DFT results

## Ir4CuZnGa2 [#123]
PET-MAD-S 1.6 (machine-learned potential) results
lowest q = 0 optical phonon frequency ν_opt (minus sign if imaginary): 58.84 1/cm

## Ni6CoSi7 [#123], -1.5% biaxial strain in the (100) plane
r²SCAN+rVV10 results
electronic density of states near the Fermi level (within about 0.4 eV): 0.328 states/eV per atom

## dicalcium ruthenate (Ca2RuO4) [#64], at 12 GPa
r2SCAN results
net magnetization: 0.29 μ_B/atom

## FeAl2B2 [#127]
optB86b-vdW results
net magnetization: 0.02 μ_B/atom

## CuMoSe4 [#2]
PBEsol results
remark: without LO-TO splitting
ω_max(Γ): 303 1/cm

## niobium gallium carbide (Nb2GaC) [#160]
RPA@r²SCAN results
ΔH_f: -0.61 eV per atom

## HI3 [P21/m], at 4.5 GPa
sX-LDA results
calculated lowest direct bandgap: 0.615 eV

## Ag4Ge2S4TeSe [#8], -2% biaxial strain in the (001) plane
r2SCAN results
longest Ag bond length in the first coordination shell: 2.800 angstrom
relative change in the (001) interplanar spacing: 2.015 %

## TaNb2MoCo8 [#156], at 2.5 GPa
PBEsol results
net magnetization: 0.15 μ_B/atom

## RuIr [#164], -3% biaxial strain in the (0001) plane
r2SCAN results
volume per atom: 13.4 Å³/atom

## Fe2Co3Sn [#164]
r2SCAN results
remark: doubtful: it includes the strain energy of another functional's geometry
ΔH_f: -0.10 eV per atom

## ilmenite-type ZnSnO3 [R-3], +0.5% uniaxial strain along [0001]
PET-OMat-S+D3(BJ) (machine-learned potential) results
volume per atom: 11.7 Å³/atom